First-principles data

crystal  space group  theory  result
n = 3 Ruddlesden–Popper Ti$_{3}$Sr$_{4}$O$_{10}$  -  r2SCAN meta-GGA  density 5.06 g/cm³; energy above competing phases -1 meV/atom; cohesive energy 6.32 eV/atom
ZnKAs  P6$_{3}$/mmc, #194  r2SCAN+rVV10  density 3.86 g/cm³; energy above competing phases -100 meV/atom; cohesive energy 2.48 eV/atom
Ga$_{8}$Tb$_{3}$  C2/m, #12  r2SCAN meta-GGA  density 7.86 g/cm³; energy above competing phases 15 meV/atom; states at Fermi level 0.24 per eV per atom
BaBS$_{3}$  P2$_{1}$/c, #14  r2SCAN meta-GGA  density 3.13 g/cm³; energy above competing phases 18 meV/atom; cohesive energy 4.72 eV/atom
YAgPb  P-62m  r2SCAN meta-GGA  density 9.09 g/cm³; energy above competing phases 20 meV/atom; cohesive energy 3.77 eV/atom; states at Fermi level 0.13 per eV per atom
Ga$_{4}$CuPt  P4/mmm, #123  DFT (PBEsol)  density 8.96 g/cm³; energy above competing phases 9 meV/atom; states at Fermi level 0.34 per eV per atom
Ti$_{4}$ScN$_{6}$  Cmcm, #63  r2SCAN meta-GGA  density 4.80 g/cm³; energy above competing phases 5 meV/atom; cohesive energy 6.52 eV/atom; states at Fermi level 0.15 per eV per atom
BaBe$_{2}$B$_{2}$O$_{6}$  Fddd, #70  r2SCAN meta-GGA  density 3.78 g/cm³; energy above competing phases -11 meV/atom; cohesive energy 6.50 eV/atom